First-principles data

1. AlN(10-10), with one F on each top Al and one H on each top N, surface Al atom (bonded to 3 N, and to Cl of the adsorbate; 1.5 Å below the adsorbate-free surface's top heavy atom) beside reacted BCl3 (split into BCl2F (with F from the slab, with no bond to the surface) and Cl (on Al)), areal coverage of 1.08 per square nanometer: PBEsol ΔSCF on r2SCAN+rVV10 geometries (remark: its lab check passed, but had no case like this; its calibration, in a metal, may not carry over; other products may be lower) EB(Al 2p3/2) (adsorbate-free surface E_vac = 0, calibrated to one experimental line) 80.09 eV